At the r2SCAN+rVV10 level, an O atom (bonded to 3 Rh of the surface) of reacted RuO4 (split into O3Ru (on Rh) and O (on Rh)) on bare Rh(111) (coverage 1.01 per nm²) (remark: other products may be lower) shows a shortest bond length O-Rh (to the surface) of 1.96 Å, a longest bond length O-Rh (to the surface) of 2.01 Å and a height above the adsorbate-free surface's top heavy atom of 1.3 Å.